LiO (lithium peroxide) [Pnma, no. 62], (001) surface, 9.2 Å film by r²SCAN+rVV10 -> electron affinity 2.01 eV
PtS₂ (platinum disulfide) [Pbca, no. 61], 2D sheet, 3 layers by sX-LDA -> electron affinity 4.04 eV
ordered PbS₀.₈Se₀.₂ (110) surface [I4/m, no. 87], 13.3 Å film by HSE12 -> electron affinity 3.08 eV
Rb₂N₃I (100) surface [P4/mbm, no. 127], 9.3 Å film by HSE06 -> electron affinity 1.16 eV